crystal, symmetry, functional, remark, highest zone-center phonon frequency [cm⁻¹]
rhombohedral Sr2PdTiO6, R-3, r²SCAN, without LO-TO splitting, 823
trigonal MgBe2As2, P-3m1, HSE, without LO-TO splitting, 485
alpha-lanthanum metaborate, -, r2SCAN+rVV10, without LO-TO splitting, 1431
AgTaO3, R-3c, r²SCAN, without LO-TO splitting, 927
CdBrF, P4/nmm, r2SCAN+rVV10, without LO-TO splitting, 369
orthorhombic BeAlF5, Cmc2_1, r2SCAN+rVV10, without LO-TO splitting, 866
monoclinic KAlSi2O6, C2, r²SCAN, without LO-TO splitting, 1165
rhombohedral PbBi2S4, R-3m, GGA-PBEsol, without LO-TO splitting, 253
trigonal ZnIn2SnTe4, P3m1, r2SCAN+rVV10, without LO-TO splitting, 200
monoclinic NdSBr, P2_1/c, r2SCAN+D4, without LO-TO splitting, 323
monoclinic RbLiSiO3, Cc, r²SCAN, without LO-TO splitting, 1029
tetragonal PdGa2Se4, I4/m, r2SCAN+rVV10, without LO-TO splitting, 290